First-principles data

* 2H-MoSe2 (P63/mmc) with S on 6.25% of the Se sites (2.0×10²¹ cm⁻³), bulk layered crystal, periodic array of neutral dopants, at the undoped r2SCAN+rVV10 lattice, no spin-orbit coupling: TASK on r2SCAN+rVV10 geometries (remark: not checked against measurements) relative conduction band velocity at EF assuming one electron per dopant (doped over undoped, with the dopant-array band-folding correction) 0.96, spectral weight retained by the unfolded CB at the energy that one electron per dopant would fill it to 98 %, S character of the CB (at EF for 1 e⁻ per dopant) 0.9 %, fraction of the conduction band on the replaced host atom prior to doping, at the filling level for one electron per dopant 1.3 %
* Sn-doped InSb (F-43m, 9.0×10²⁰ cm⁻³, 6.25% of In sites substituted), periodic array of neutral dopants, at the undoped r2SCAN+rVV10 lattice, no spin-orbit coupling: TASK on r2SCAN geometries (remark: not checked against measurements; the mass is rough, as the band is strongly mixed) doped-to-undoped band velocity ratio at the Fermi surface, corrected for supercell band folding 0.98
* InN:O (P6₃mc) with [O] = 8.9×10²⁰ cm⁻³ (2.78% of N sites), periodic array of neutral dopants, at the undoped r2SCAN lattice, no spin-orbit coupling: LAK on r2SCAN geometries (remark: not checked against measurements) doped-to-undoped band velocity ratio at the Fermi surface, corrected for supercell band folding 0.99, spectral weight retained by the unfolded band at EF 97 %, contribution of oxygen orbitals to the band on the Fermi surface (FS) 1.6 %, site-projected band weight at the Fermi surface (replaced atom, before doping) 1.6 %
* rhombohedral InGaZnO₄ (R3m) with I substituting for 2.78% of the O (1.4×10²¹ dopants per cm³), crystal with Ga and Zn in separate layers, periodic array of neutral dopants, site beside 1 Ga and 3 Zn, at the undoped r2SCAN lattice, no spin-orbit coupling: TASK on r2SCAN geometries (remark: not checked against measurements) doped-to-undoped band velocity ratio at the Fermi surface, corrected for supercell band folding 1.01, spectral weight retained by the unfolded band at EF 91 %, contribution of iodine orbitals to the band on the Fermi surface (FS) 1.4 %, site-projected band weight at the Fermi surface (replaced atom, before doping) 1.1 %
* Pb-doped InGaZnO₄ (R3m, 6.25% of Ga sites, 7.7×10²⁰ cm⁻³), crystal with Ga and Zn in separate layers, periodic array of neutral dopants, at the undoped r2SCAN lattice, no spin-orbit coupling: TASK on r2SCAN geometries (remark: not checked against measurements) relative conduction band velocity at EF assuming one electron per dopant (doped over undoped, with the dopant-array band-folding correction) 0.93, spectral weight retained by the unfolded CB at the energy that one electron per dopant would fill it to 82 %, Pb character of the CB (at EF for 1 e⁻ per dopant) 2.8 %, fraction of the conduction band on the replaced host atom prior to doping, at the filling level for one electron per dopant 1.1 %
* Se-doped AlP (F-43m, 7.6×10²⁰ cm⁻³, 3.12% of P sites substituted), periodic array of neutral dopants, at the undoped r2SCAN lattice, no spin-orbit coupling: LAK on r2SCAN geometries (remark: not checked against measurements) doped-to-undoped band velocity ratio at the Fermi surface, corrected for supercell band folding 1.01, spectral weight retained by the unfolded band at EF 91 %, contribution of selenium orbitals to the band on the Fermi surface (FS) 2.9 %, site-projected band weight at the Fermi surface (replaced atom, before doping) 1.4 %
* S-doped 2H-MoTe₂ (P63/mmc) with 1% of Te sites substituted (2.6×10²⁰ cm⁻³), bulk layered crystal, periodic array of neutral dopants, at the undoped r2SCAN+rVV10 lattice, no spin-orbit coupling: LAK on r2SCAN+rVV10 geometries (remark: not checked against measurements) relative conduction band velocity at EF assuming one electron per dopant (doped over undoped, with the dopant-array band-folding correction) 0.99, spectral weight retained by the unfolded CB at the energy that one electron per dopant would fill it to 99 %, S character of the CB (at EF for 1 e⁻ per dopant) 0.1 %, fraction of the conduction band on the replaced host atom prior to doping, at the filling level for one electron per dopant 0.2 %
* P-substituted ZnO (P63mc, Zn-site dopant fraction 2.78%, dopant concentration 1.2×10²¹ cm⁻³), periodic array of neutral dopants, at the undoped r2SCAN lattice, site symmetry m, no spin-orbit coupling: DFT (r2SCAN) (remark: not checked against measurements; another form is close in energy, and other methods may prefer it) doped-to-undoped band velocity ratio at the Fermi surface, corrected for supercell band folding 0.92, spectral weight retained by the unfolded band at EF 88 %, contribution of phosphorus orbitals to the band on the Fermi surface (FS) 2.3 %, site-projected band weight at the Fermi surface (replaced atom, before doping) 1.2 %